[DFT (PBEsol)] CoNi2 in I4/mmm: C12 = 85.25 GPa, C13 = 181.6 GPa, C33 = 339.1 GPa, C44 = 163.4 GPa, maximum atom-resolved spin moment = 1.730 Bohr magnetons, polycrystalline Poisson's ratio ν (Hill average) = 0.280
[DFT (PBEsol)] MoFeCoSi in No. 216: C12 = 227.0 GPa, C44 = 109.1 GPa, maximum atom-resolved spin moment = 1.199 Bohr magnetons, polycrystalline Poisson's ratio ν (Hill average) = 0.362, polycrystalline P-wave velocity = 6.578 km s⁻¹, transverse wave speed cT in a polycrystalline solid = 3.056 km s⁻¹